Q: What does r2SCAN give for a neutral Pb-on-Ta antisite in K3Ta2PbO9 (P-3m1) (30-atom cell)?
A: The near-Fermi-level density of states (DOS, window half-width ≈ 0.4 eV) is 0.592 states/eV per atom.

Q: What does PBEsol give for a vanadium atom occupying a Cr lattice site in CoCrO4 (cobalt chromium oxide) (C2/c, no. 15) (on 1 of 6 sublattice sites) (remark: doubtful: the cell isn't fully relaxed)?
A: The near-Fermi-level density of states (DOS, window half-width ≈ 0.4 eV) is 0.478 states/eV per atom, the spin polarization near EF is 17.99 %, the total spin moment per cell is 2.58 Bohr magnetons and the maximum site-projected spin moment is 0.438 Bohr magnetons.

Q: What does HSE06 give for a Nb atom occupying a Ta lattice site (Nb_Ta) (next to 4 Ge and 1 Si) in ordered TaVGe0.5Si0.5 (P4mm, no. 99) (on 1 of 8 sublattice sites)?
A: The near-Fermi-level density of states (DOS, window half-width ≈ 0.4 eV) is 0.397 states/eV per atom.

Task: estimate the HSE06 result for Pt substituting for Pd in Y3Pd2Sn3 (P31m) (1 in 6).
Answer: near-Fermi-level density of states (DOS, window half-width ≈ 0.4 eV) 0.394 states/eV per atom

Task: estimate the HSE06 result for BaCo6As4 (I4/mmm).
Answer: near-Fermi-level density of states (DOS, window half-width ≈ 0.4 eV) 0.343 states/eV per atom

Q: What does r2SCAN give for a neutral H interstitial defect (H_i) in ScHf3N2 (scandium hafnium nitride) (P-3m1, no. 164) (simulation box of 36 atoms)?
A: The near-Fermi-level density of states (DOS, window half-width ≈ 0.4 eV) is 0.617 states/eV per atom.

Task: estimate the r2SCAN result for the neutral W vacancy (Vac_W) in V-W compound V3W (P4/mmm, no. 123) (simulation box of 32 atoms).
Answer: near-Fermi-level density of states (DOS, window half-width ≈ 0.4 eV) 1.288 states/eV per atom

Task: estimate the N12 result for a neutral P-on-Se antisite in CuGePSe (R3m) (28-atom cell).
Answer: near-Fermi-level density of states (DOS, window half-width ≈ 0.4 eV) 0.229 states/eV per atom

Q: What does optB88-vdW give for VSi2 (vanadium silicide) (I4/mmm, no. 139)?
A: The near-Fermi-level density of states (DOS, window half-width ≈ 0.4 eV) is 0.440 states/eV per atom.

Q: What does PBEsol give for an Au atom occupying a Rh lattice site (Au_Rh) in Y-Rh-Bi compound YRhBi2 (C2/m, no. 12) (on 1 of 8 sublattice sites)?
A: The near-Fermi-level density of states (DOS, window half-width ≈ 0.4 eV) is 0.641 states/eV per atom.

Q: What does BEEF-vdW give for a neutral Bi self-interstitial (Bi_i) in Bi5S8 (bismuth sulfide) (F-43m, no. 216) (simulation box of 26 atoms)?
A: The near-Fermi-level density of states (DOS, window half-width ≈ 0.4 eV) is 0.110 states/eV per atom.

Task: estimate the PBEsol result for the neutral In vacancy (V_In) in Ba-Pt-In compound Ba5Pt2In (Fmmm, no. 69) (simulation box of 32 atoms).
Answer: near-Fermi-level density of states (DOS, window half-width ≈ 0.4 eV) 0.817 states/eV per atom

Q: What does HSE06 give for the neutral Sn vacancy (V_Sn) (site 2 of 2) in Sn2Si6C7Ge (Cm, no. 8) (simulation box of 32 atoms)?
A: The near-Fermi-level density of states (DOS, window half-width ≈ 0.4 eV) is 0.120 states/eV per atom.

Task: estimate the r2SCAN+SOC result for a Zr atom occupying a Sc lattice site (Zr_Sc) in Sc-Pd-In compound ScPdIn5 (P4/mmm, no. 123) (on 1 of 4 sublattice sites).
Answer: near-Fermi-level density of states (DOS, window half-width ≈ 0.4 eV) 0.382 states/eV per atom

Task: estimate the vdW-DF-cx result for a neutral Ni-on-Zn antisite (site 3 of 3) in Ni4AuZn3 (Pmma) (32-atom cell).
Answer: near-Fermi-level density of states (DOS, window half-width ≈ 0.4 eV) 0.797 states/eV per atom

Task: estimate the PBEsol result for a Si atom occupying a Ga lattice site (Si_Ga) in Mg-Ni-Ga compound Mg3Ni2Ga (Fd-3m, no. 227) (on 1 of 4 sublattice sites).
Answer: near-Fermi-level density of states (DOS, window half-width ≈ 0.4 eV) 0.443 states/eV per atom